With DFT (r2SCAN), we obtain for Ca,Mo-codoped polar orthorhombic ZrO2 (Pca2₁) with 6.25% Ca and 6.25% Mo on the cation sites (cell relaxed to zero stress, single Zr28Ca2Mo2O64 SQS, all units switched together via the tetragonal structure) (remark: not checked against measurements) an energy of the switched state relative to the initial state, with the dopant sites unchanged of -8.1 meV per formula unit and a half of the polarisation reversal 2P_s along the c-axis of 48.7 μC/cm².
Calculations on polar o-HfO2 with 6.25% of the cations replaced by Ti (biaxially strained (+1%) (001) film, single Hf30Ti2O64 SQS, coherent polarization reversal through the tetragonal structure) with r2SCAN+rVV10 (remark: not checked against measurements; the tetragonal structure is no minimum here, so the path may pass by others) yield an energy of the switched state relative to the initial state, with the dopant sites unchanged of 2.1 meV per formula unit and a half of the polarisation reversal 2P_s along the c-axis of 49.4 μC/cm².
With DFT (PBEsol), we obtain for Ca,Ta-codoped polar orthorhombic ZrO2 (Pca2₁) with 6.25% Ca and 12.5% Ta on the cation sites (fully relaxed at zero stress, one Zr26Ta4Ca2O64 special quasirandom structure, uniform switching path that exchanges the polar and spacer layers) (remark: not checked against measurements) an energy of the switched state relative to the initial state, with the dopant sites unchanged of 3.8 meV per formula unit and a half of the polarisation reversal 2P_s along the c-axis of 52.3 μC/cm².
Calculations on polar orthorhombic (Pca21) HfO2 with Tb on 6.25% of the cation sites and compensating vacancies on 1.56% of the O sites (stress-free, one quasi-random Hf30Tb2O63 cell, uniform polarization reversal with the polar and spacer layers swapping roles) with r2SCAN+rVV10 (remark: not checked against measurements) yield an energy of the switched state relative to the initial state, with the dopant sites unchanged of 17.7 meV per formula unit and a half of the polarisation reversal 2P_s along the c-axis of 49.4 μC/cm².
Calculations on Mg-doped polar orthorhombic (Pca2_1) HfO2 with Mg on 3.12% of cation sites, compensating vacancies on 1.56% and uncompensated vacancies on 1.56% of the O sites (cell relaxed to zero stress, single Hf31MgO62 SQS, all units switched together via the tetragonal structure) with DFT (PBEsol) (remark: not checked against measurements) yield an energy of the switched state relative to the initial state, with the dopant sites unchanged of 17.3 meV per formula unit and a half of the polarisation reversal 2P_s along the c-axis of 50.6 μC/cm².
Calculations on wurtzite AlN with Ca on 16.7% of the cation sites and Zr on 16.7% of the cation sites ((0001) film at -3% biaxial strain, one quasi-random Al32Ca8Zr8N48 cell, uniform polarization reversal through the layered hexagonal structure) with DFT (r2SCAN) (remark: not checked against measurements) yield an energy of the switched state relative to the initial state, with the dopant sites unchanged of -14.2 meV per formula unit and a half of the polarisation reversal 2P_s along the c-axis of 127.9 μC/cm².
Calculations on Y,W-codoped polar orthorhombic HfO2 (Pca2₁) with 6.25% Y and 3.12% W on the cation sites (fully relaxed at zero stress, one Hf29Y2WO64 special quasirandom structure, uniform switching path that exchanges the polar and spacer layers) with DFT (LDA) (remark: not checked against measurements) yield an energy of the switched state relative to the initial state, with the dopant sites unchanged of 0.5 meV per formula unit and a half of the polarisation reversal 2P_s along the c-axis of 56.2 μC/cm².
With DFT (LDA), we obtain for Ca,Nb-codoped polar orthorhombic HfO2 (Pca2₁) with 3.12% Ca and 6.25% Nb on the cation sites (fully relaxed at zero stress, one Hf29Nb2CaO64 special quasirandom structure, uniform switching path that exchanges the polar and spacer layers) (remark: not checked against measurements) an energy of the switched state relative to the initial state, with the dopant sites unchanged of -0.3 meV per formula unit and a half of the polarisation reversal 2P_s along the c-axis of 57.3 μC/cm².
Calculations on polar orthorhombic HfO2 (space group 29) with cation-site Gd at 6.25% and compensating O vacancies on 1.56% of the O sublattice ((001)-oriented film at -3% epitaxial strain, biaxial, one Hf30Gd2O63 special quasirandom structure, uniform switching through the Pbcm phase, oxygen ions passing through the cation planes) with DFT (r2SCAN) (remark: not checked against measurements) yield an energy of the switched state relative to the initial state, with the dopant sites unchanged of 3.1 meV per formula unit and a half of the polarisation reversal 2P_s along the c-axis of 66.6 μC/cm².